DFT results

According to MACE-MPA-0 (machine-learned potential), trigonal Al4N3P [P3m1] (external pressure of 3 GPa) has an average volume per atom of 13 A^3/atom.